Calculated properties

When Hf4C3N in R-3m (+2.4% biaxial strain in the (11-20) plane, other dimensions held) is calculated with DFT-PBEsol, the nearest-neighbor distance averaged over all atoms is 2.293 Å, the shortest C nearest-neighbour distance is 2.270 Å and the maximum first-shell C–neighbour separation r_max is 2.388 Å.

Measurements on unstrained GaInO3 (β-Ga2O3 type, C2/m) find a band gap of 3.3 eV (approximate). We ran HSE06@PBE on GaInO3 in R32 (+3% [0001]/[1-100] shear strain) and found that its computed direct band gap is 3.098 eV.

We ran DFT-PBE on CuMgPCl in Pmm2 (uniaxially strained by +0.75% along [100]) and found that its maximum first-shell P–neighbour separation r_max is 2.503 Å and its average transverse strain is -0.100 %.

We ran GW (G0W0@PBEsol) on ordered Sc0.5Ga0.5N in P-4m2 (uniaxially strained by +4.5% along [100]) and found that its computed bandgap is 2.79 eV.